First-principles data

When monoclinic CrTa2O5N (space group Pc, #7) is calculated with r²SCAN+U, the electrons per atom (filled shells, N 2p) is 4.1 and the band centre from the valence band top (filled shells, N 2p) is -2.29 eV.